DFT results

crystal  symmetry  case  theory  remark  result
BaZnGa2Mg  I-4m2  -  DFT (r2SCAN)  -  product of resistivity and electron mean free path along the c direction 13.93 10⁻¹⁶ Ω m²
NiCaSiGe2  I4mm  constrained to the CaPtSiGe2 lattice  DFT (r2SCAN)  -  product of resistivity and electron mean free path along the c direction 17.87 10⁻¹⁶ Ω m²
TaNbZn  P4/nmm  -  DFT (PBEsol)  -  product of resistivity and electron mean free path along the c direction 17.38 10⁻¹⁶ Ω m²
Ba-La-Cd-Sn compound BaLaCd2Sn2  P-3m1  -  DFT (r2SCAN)  doubtful: it relaxed to a cell whose proportions differ from the given one's by over 8%  product of resistivity and electron mean free path along the c direction 172.2 10⁻¹⁶ Ω m²
Hf-Ag-Sn compound HfAgSn  P63mc  -  DFT (PBEsol)  -  product of resistivity and electron mean free path along the c direction 13.04 10⁻¹⁶ Ω m²; Poisson's ratio (Voigt–Reuss–Hill average) 0.317; polycrystalline longitudinal sound velocity 3.962 km/s; S-wave velocity of the polycrystalline material 2.052 km/s; elastic-constant Debye temperature T_D 253.0 K
La2RhCuC (lanthanum rhodium copper carbide)  P4/mmm  -  DFT (r2SCAN)  -  product of resistivity and electron mean free path along the c direction 16.93 10⁻¹⁶ Ω m²
Ir-Cu-Mg compound IrCuMg4  P4/mmm  -  DFT (r2SCAN)  -  product of resistivity and electron mean free path along the c direction 13.84 10⁻¹⁶ Ω m²
W-Nb-Mo-Al compound WNbMoAl  P4mm  constrained to the TiNbMoAl lattice  DFT (r2SCAN)  -  product of resistivity and electron mean free path along the c direction 11.85 10⁻¹⁶ Ω m²